First-principles data

With LDA, we obtain for the (100) surface of tetragonal barium palladium phosphide (BaPdP) (I4₁md) (10.9-Å-thick slab) a computed band gap of 0.00 eV.
Calculations on Zn4Te3S (P-43m) with HSE06 yield a computed band gap of 2.04 eV.
With HSE12s, we obtain for orthorhombic intermetallic BaMg₅Pt₂ (010) (Immm) (12.2-Å-thick slab) a computed band gap of 0.00 eV.
With HSE06, we obtain for tetragonal intermetallic Sc₂HfCu (110) (P4/mmm) (8.9-Å-thick slab) a computed band gap of 0.00 eV.
With HSE12, we obtain for tetragonal intermetallic WMo₉ (110) (P4/mmm) (6.6-Å-thick slab) a computed band gap of 0.00 eV.
Calculations on triclinic Ba₂BrCClN₂ (P1) with GW (G0W0@r2SCAN) yield a computed band gap of 5.68 eV.
Calculations on cubic N₄OSr₈ (001) (F-43m) (10.8-Å-thick slab) with HISS+SOC yield a computed band gap of 0.00 eV.
Calculations on monoclinic CdHK₂Sb (100) (P2₁/m) (7.1-Å-thick slab) with vdW-DF2 yield a computed band gap of 0.53 eV.